DFT results

Crystal, Case, Theory, Remark, "log10 of the reactive sticking coefficient at 300 °C, neglecting site blocking by the layer"
surface reaction RhF6_ads → RhF5_ads + F_ads on Rh(111) with 9.9 × 10¹⁴ cm⁻² of preadsorbed H, surface cell area 1.01 nm², harmonic transition-state theory on rev-vdW-DF2, "this method missed its lab check on clean surfaces' barriers; any barrier to entering the layer is left out; may be too fast, as any rise to the separated fragments isn't counted", 0.0
N2H4(ads) → NH2NH(ads) + H(ads) on Ru(0001) at a Cl precoverage of 5.9 nm⁻², slab cell with a surface area of 1.02 nm², harmonic transition-state theory on rev-vdW-DF2, this method missed its lab check on clean surfaces' barriers; any barrier to entering the layer is left out, 0.0
CH3CH2I* → CH2CH2I* + H* on Mo(110) precovered with 1.7 C6H6/nm², surface cell area 1.75 nm², harmonic transition-state theory on optB88-vdW//rev-vdW-DF2, "the same calculation in rev-vdW-DF2 missed its lab check on clean surfaces' barriers; any barrier to entering the layer is left out; the saddle is mainly another motion than the bond's breaking; may be too fast, as any rise to the separated fragments isn't counted; a reactant or product has no intact minimum; further bonds break past the saddle", 0.0
Al(CH3)2Cl* dissociation to Al(CH3)2* + Cl* on the (100) face of Al-terminated RuAl carrying 2.5 acetylacetonate per nm², "1.61 nm² cell, acac: acetylacetonate", harmonic transition-state theory on rev-vdW-DF2, "this method missed its lab check on clean surfaces' barriers; the saddle has no imaginary mode on a rigid slab; any barrier to entering the layer is left out; may be too fast, as any rise to the separated fragments isn't counted", -0.9
surface reaction Ir(CH2CHCH2)3_ads → Ir(CH2CHCH2)2(CH2CCH2)_ads + H_ads on Ir(111) with 5.0 × 10¹⁴ cm⁻² of preadsorbed O, surface cell area 1.61 nm², harmonic transition-state theory on r2SCAN+rVV10//rev-vdW-DF2, "the same calculation in rev-vdW-DF2 missed its lab check on clean surfaces' barriers; any barrier to entering the layer is left out; may be too fast, as any rise to the separated fragments isn't counted", 0.0
reaction EtCpH* → (EtCp)* + H* on Ni/Si-terminated NiSi(111) precovered with 1.9 (EtCp) per nm², "1.54 nm² cell, EtCpH: 1-ethylcyclopentadiene", harmonic transition-state theory on rev-vdW-DF2, this method missed its lab check on clean surfaces' barriers; any barrier to entering the layer is left out, 0.0
reaction CO* → C* + O* on Si-terminated NiSi2(111) precovered with 7.8 CO per nm², surface cell area 1.15 nm², harmonic transition-state theory on RPBE//rev-vdW-DF2, the layer has a lower arrangement that the search missed; the surface itself rearranges; the layer is metastable, -19.7
the reaction Co(iPr-dad)2* → Co(iPr-dad)* + iPr-dad* on Co/Si-terminated CoSi(100) precovered with 3.8 I per nm², "1.56 nm² cell, iPr-dad: 1,4-diisopropyl-1,4-diazabutadiene", harmonic transition-state theory on r2SCAN+rVV10//rev-vdW-DF2, "the same calculation in rev-vdW-DF2 missed its lab check on clean surfaces' barriers; the barrier may be too high, as the path starts above the reactants' lowest state; the search may have missed a lower arrangement of the layer; a lower path may have been missed; any barrier to entering the layer is left out; DFT didn't follow the whole path; the slab's lower magnetic state isn't used; may be too fast, as any rise to the separated fragments isn't counted", -2.5